Calculated properties

According to HISS, cinnabar (HgS) (P3221) (+0.75% shear strain between [0001] and [1-100]) has a calculated smallest direct gap of 3.032 eV. Experiment gives unstrained HgS (α (cinnabar, hexagonal), P3121) a band gap of 2.0 eV.